First-principles data

- MnGe (space group P213), (0 0 1) surface, thickness t = 7.0 Å: LDA (remark: doubtful: it includes the strain energy of another functional's geometry) surface energy 1.9 J/m²
- CoAl (space group C2/m), (0 1 0) surface, thickness t = 7.7 Å: PBE surface energy 2.0 J/m²
- K2NiF4-type Ba2SnO4, (0 0 1) surface, thickness t = 6.6 Å: rigid-ion Morse (force field) surface energy 0.6 J/m²
- Rh2S3 (space group R-3c), (0001) surface, thickness t = 7.9 Å: LAK (remark: doubtful: it includes the strain energy of another functional's geometry) surface energy 1.0 J/m²
- AlSb, (1 1 0) surface, thickness t = 6.6 Å: r2SCAN surface energy 0.7 J/m²
- B1 AlN, (0 0 1) surface, thickness t = 6.1 Å: LDA (remark: doubtful: it includes the strain energy of another functional's geometry) surface energy 1.7 J/m²
- ordered Mg0.5Cd0.5S0.5Se0.5 (space group P3m1), (11-20) surface, thickness t = 16.7 Å: r2SCAN surface energy 0.5 J/m²
- Ga2AlNAs2 (space group Imm2), (1 0 0) surface, thickness t = 7.4 Å: PBEsol surface energy 0.7 J/m²
- ordered Hg0.5Zn0.5S0.5Se0.5 (space group P3m1), (11-20) surface, thickness t = 8.1 Å: MACE-MPA-0 (machine-learned potential) surface energy 0.2 J/m²
- SiC (space group P63/mmc), (10-10) surface, thickness t = 10.0 Å: non-SCC DFTB (tight binding) surface energy 1.4 J/m² [measured: SiC (phase not stated): mean surface energy 2.8 J/m² (ceramic)]
- diaspore (HAlO2) (space group Pnma), (010) surface, 4.3 Å film: r2SCAN (remark: doubtful: it includes the strain energy of another functional's geometry) surface energy 1.8 J/m² [measured: HAlO2 (boehmite, Cmcm): mean surface energy 0.5 J/m²]
- β-HgS (space group F-43m), (110) surface, 12.5 Å film: PBEsol+D3(BJ) surface energy 0.5 J/m²
- KFe2S3 (space group Cmcm), (1 1 0) surface, thickness t = 20.0 Å: r2SCAN (remark: doubtful) surface energy 0.2 J/m²
- CaGa2 (space group P63/mmc), (10-10) surface, thickness t = 7.8 Å: LDA surface energy 1.6 J/m²
- C49 TiSi2 (space group Cmcm), (0 0 1) surface, thickness t = 8.9 Å: PBEsol (remark: doubtful: it includes the strain energy of another functional's geometry) surface energy 1.9 J/m²
- moncheite (PtTe2), (10-10) surface, thickness t = 3.5 Å: PBEsol surface energy 0.4 J/m²
- LaBiOSe2 (space group P4/nmm), (1 0 0) surface, thickness t = 8.2 Å: PBE+D3(BJ) surface energy 0.7 J/m²
- CoNi3B2 (space group Fmm2), (1 1 0) surface, thickness t = 5.4 Å: MACE-MPA-0 (machine-learned potential) surface energy 2.8 J/m²
- Al2AsSb (space group R3m), (11-20) surface, 10.6 Å film: PBE surface energy 0.6 J/m²
- HfWN2 (space group P-6m2), (11-20) surface, thickness t = 5.9 Å: PBE surface energy 2.4 J/m²
- YFe2Si2 (space group I4/mmm), (1 0 0) surface, thickness t = 5.9 Å: PBEsol (remark: doubtful) surface energy 2.6 J/m²
- MoP (space group P-6m2), (11-20) surface, thickness t = 9.7 Å: rev-vdW-DF2 (remark: doubtful: it includes the strain energy of another functional's geometry) surface energy 2.8 J/m²
- rock-salt HfC (space group Fm-3m), (1 1 0) surface, thickness t = 11.3 Å: revPBE (remark: doubtful: it includes the strain energy of another functional's geometry) surface energy 3.4 J/m² [measured: HfC (phase not stated): mean surface energy 2.13 J/m² (1723 K, multiphase equilibrium)]
- BaPd2SbBi (space group Pmm2), (0 1 0) surface, thickness t = 7.3 Å: r2SCAN (remark: doubtful: it includes the strain energy of another functional's geometry) surface energy 0.7 J/m²
- ordered Zr0.5Ti0.5Si (space group Pmn21), (1 0 0) surface, thickness t = 5.6 Å: LDA (remark: doubtful: it includes the strain energy of another functional's geometry) surface energy 2.2 J/m²
- ZrWC2 (space group P-6m2), (11-20) surface, thickness t = 4.6 Å: LDA (remark: doubtful: it includes the strain energy of another functional's geometry) surface energy 3.8 J/m²
- NaBeAs (space group P63/mmc), (11-20) surface, 7.6 Å film: PET-OMAD-S (machine-learned potential) surface energy 0.9 J/m²
- ZrN (space group P63/mmc), (10-10) surface, 5.5 Å film: PBE (remark: doubtful: it includes the strain energy of another functional's geometry) surface energy 1.4 J/m²
- Mg2AsI (space group R3m), (11-20) surface, thickness t = 6.7 Å: PW91 (remark: doubtful: it includes the strain energy of another functional's geometry) surface energy 0.3 J/m²
- rutile GeO2 (space group P42/mnm), (0 0 1) surface, thickness t = 7.2 Å: r2SCAN surface energy 2.5 J/m²
- HfTa2C3 (space group P-3m1), (10-10) surface, thickness t = 8.3 Å: SevenNet-0 (machine-learned potential) surface energy 3.4 J/m²
- HfNiSi2 (space group Pmn21), (1 0 0) surface, thickness t = 7.7 Å: SevenNet-0 (machine-learned potential) surface energy 1.2 J/m²